First-principles data

Si₂CGe in #156, P substituting for C (P(C)), 1 in 9 by RPBE → density of states within about 0.4 eV of the Fermi level 0.226 states/eV per atom
Ti₂TaNbB₈ in #47, neutral interstitial H (Hᵢ), 24-atom cell by AM05 → density of states within about 0.4 eV of the Fermi level 0.256 states/eV per atom
α-tantalum by DFT-PBEsol → density of states within about 0.4 eV of the Fermi level 1.324 states/eV per atom
Ta₄Nb₂CN₂ in #1 by DFT-PBE → density of states within about 0.4 eV of the Fermi level 0.322 states/eV per atom
Ge₆Si₅C in #156, neutral Ge-on-Si antisite (Ge(Si)) (site 5 of 5), 36-atom cell by DFT-PBEsol → density of states within about 0.4 eV of the Fermi level 0.095 states/eV per atom
IrPtSi₂ in #31, (100) slab, 7.1 Å film by DFT-PBEsol → density of states within about 0.4 eV of the Fermi level 0.439 states/eV per atom
Pb₄C₃Ge in #215 by DFT-PBEsol → density of states within about 0.4 eV of the Fermi level 0.229 states/eV per atom
SnSi₃C₂Ge₂ in #6 by DFT-PBEsol → density of states within about 0.4 eV of the Fermi level 0.075 states/eV per atom
In₂Al₂Ga₄As₅N₃ in #6 by DFT-PBEsol → density of states within about 0.4 eV of the Fermi level 0.094 states/eV per atom, energy of mixing from In2Ga6As5N3 and In2Al6As5N3 in the Pm structure 20.94 meV/atom
Co3Ni4Cu in P3m1, Pd substituting for Ni (site 4 of 4), 25% Pd by DFT-PBEsol → density of states within about 0.4 eV of the Fermi level 1.125 states/eV per atom, spin polarisation near the Fermi level -65.86 %, net spin moment of the cell 7.221 μB, largest spin moment on one atom 1.775 μB
SrAg₂As₂ in #139 by RPBE+D3 → density of states within about 0.4 eV of the Fermi level 0.352 states/eV per atom
NiCuSb₂ in #164, neutral Sb-site vacancy (V(Sb)), 36-atom cell by vdW-DF-cx → density of states within about 0.4 eV of the Fermi level 0.424 states/eV per atom